Computed values

[hybrid DFT (HSE06)] NaTlZnF6 (space group P-31c): calculated minimum direct band gap = 4.99 eV, bandgap calculated with spin–orbit coupling (SOC) = 4.93 eV, calculated minimum direct band gap with spin-orbit coupling = 4.98 eV
[hybrid DFT (HSE06)] Fr4KCl5 (space group Immm): calculated minimum direct band gap = 5.62 eV, bandgap calculated with spin–orbit coupling (SOC) = 5.42 eV, calculated minimum direct band gap with spin-orbit coupling = 5.50 eV
[hybrid DFT (HSE06)] Pb10O4(BO3)3I3 (space group Cc): calculated minimum direct band gap = 3.37 eV, bandgap calculated with spin–orbit coupling (SOC) = 2.98 eV, calculated minimum direct band gap with spin-orbit coupling = 3.09 eV
[hybrid DFT (HSE06)] CsK2InCl4 (space group P2/m): calculated minimum direct band gap = 4.39 eV, bandgap calculated with spin–orbit coupling (SOC) = 4.24 eV
[hybrid DFT (HSE06)] Rb2NaFeOF5 (space group I4mm): calculated minimum direct band gap = 3.69 eV
[hybrid DFT (HSE06)] lithium azide (LiN3) (space group C2/m): calculated minimum direct band gap = 5.52 eV, bandgap calculated with spin–orbit coupling (SOC) = 5.02 eV
[hybrid DFT (HSE06)] potassium molybdate (K2MoO4) (space group C2/m): calculated minimum direct band gap = 6.02 eV, bandgap calculated with spin–orbit coupling (SOC) = 5.87 eV
[hybrid DFT (HSE06)] YInTe2 (space group R-3m): calculated minimum direct band gap = 1.24 eV, bandgap calculated with spin–orbit coupling (SOC) = 0.16 eV, calculated minimum direct band gap with spin-orbit coupling = 1.14 eV
[hybrid DFT (HSE06)] Na3Bi2ScSe6 (space group C2/m): calculated minimum direct band gap = 2.49 eV, bandgap calculated with spin–orbit coupling (SOC) = 1.61 eV, calculated minimum direct band gap with spin-orbit coupling = 1.91 eV
[hybrid DFT (HSE06)] C10H14Cl2N4OZn (space group P-1): calculated minimum direct band gap = 4.76 eV, bandgap calculated with spin–orbit coupling (SOC) = 4.76 eV
[hybrid DFT (HSE06)] SbPF6 (space group Pm): calculated minimum direct band gap = 6.30 eV, bandgap calculated with spin–orbit coupling (SOC) = 6.07 eV, calculated minimum direct band gap with spin-orbit coupling = 6.16 eV
[hybrid DFT (HSE06)] Sr2ZnPN (space group P2_1/m): calculated minimum direct band gap = 1.94 eV, bandgap calculated with spin–orbit coupling (SOC) = 1.68 eV
[hybrid DFT (HSE06)] Cu5O4(AsO4)2 (space group P-1): calculated minimum direct band gap = 1.80 eV
[DFT (r2SCAN)] BePuF5 (space group C2/c): calculated minimum direct band gap = 1.17 eV, bandgap calculated with spin–orbit coupling (SOC) = 1.00 eV
[hybrid DFT (HSE06)] CaFeTeO6 (space group P312): calculated minimum direct band gap = 1.77 eV, bandgap calculated with spin–orbit coupling (SOC) = 1.62 eV
[hybrid DFT (HSE06)] Rb3BAs2 (space group C2/c): calculated minimum direct band gap = 2.39 eV, bandgap calculated with spin–orbit coupling (SOC) = 2.06 eV
[hybrid DFT (HSE06)] Rb3Tl3PtO8 (space group R-3m): calculated minimum direct band gap = 2.26 eV, bandgap calculated with spin–orbit coupling (SOC) = 2.02 eV, calculated minimum direct band gap with spin-orbit coupling = 2.14 eV
[hybrid DFT (HSE06)] KCdPuBr6 (space group P-31c): calculated minimum direct band gap = 3.50 eV
[hybrid DFT (HSE06)] ZrS2 (space group I4/m): calculated minimum direct band gap = 2.00 eV, bandgap calculated with spin–orbit coupling (SOC) = 1.97 eV [expt.: ZrS2 (P-3m1): band gap = 1.68 eV (n-type)]
[hybrid DFT (HSE06)] Al2SnS4 (space group Cccm): calculated minimum direct band gap = 2.65 eV, bandgap calculated with spin–orbit coupling (SOC) = 2.57 eV, calculated minimum direct band gap with spin-orbit coupling = 2.57 eV
[hybrid DFT (HSE06)] BaCu2S2 (space group I4_1/amd): calculated minimum direct band gap = 2.71 eV, bandgap calculated with spin–orbit coupling (SOC) = 2.71 eV [expt.: BaCu2S2 (phase not stated): band gap = 2.3 eV; BaCu2S2 (α, Pnma): band gap = 2.3 eV]
[hybrid DFT (HSE06)] sodium lanthanum titanate (NaLaTi2O6) (space group R3): calculated minimum direct band gap = 3.92 eV, bandgap calculated with spin–orbit coupling (SOC) = 3.80 eV
[hybrid DFT (HSE06)] Li4ZnSeO6 (space group C2): calculated minimum direct band gap = 4.38 eV, bandgap calculated with spin–orbit coupling (SOC) = 4.20 eV
[hybrid DFT (HSE06)] GdBiTe3 (space group R3m): calculated minimum direct band gap = 1.42 eV